* SrNbP2O8 (C2/m): DFT (PBEsol) volume per atom 13.5 Å³/atom